Computed values

Cu₄TlS₃ in P4/mmm by DFT-r2SCAN -> excess of the states just below the Fermi level over those just above 32.8 %, density of states on the side that has fewer 0.34 per eV per atom
In₂Rh₃S₂ shandite by DFT-r2SCAN -> excess of the states just below the Fermi level over those just above 22.5 %, density of states on the side that has fewer 0.33 per eV per atom
BiHgSb in C2/m by r2SCAN+rVV10 -> excess of the states just below the Fermi level over those just above 1.6 %, density of states on the side that has fewer 0.30 per eV per atom